DFT results

TlAlO₂ in R32, No. 155 was studied in a calculation of effective masses (r²SCAN on HSE06's structure, without spin-orbit coupling), where its smallest principal effective mass of holes equals 1.08 m_e, its maximum eigenvalue of the hole effective-mass tensor equals 1.65 m_e, its energy separation to the next band at the valence band maximum equals 0.94 eV, its smallest splitting between the lowest and next conduction bands near the conduction band minimum equals 1.27 eV and its smallest separation ΔE_min to the next band for near-edge hole states equals 0.78 eV.